K_Mo in molybdenite (MoS2) (P63/mmc) was studied in r²SCAN+rVV10, where its Bader charge of the K atom in charge state 0 equals 0.66 e, its Bader charge of the K atom in charge state -2 equals 0.62 e and its Bader charge of the K atom in charge state -3 equals 0.61 e.
Within r2SCAN, K_In in bixbyite In2O3 (Ia-3) (site 8a, first coordination shell 6 × O, average site–O distance 2.18 Å) (remark: this charge state isn't settled) is found to have a Bader charge of the K atom in charge state +3 of 0.82 e, a Bader charge of the K atom in charge state +1 of 0.81 e, a Bader charge of the K atom in charge state 0 of 0.82 e and a Bader charge of the K atom in charge state -2 of 0.80 e.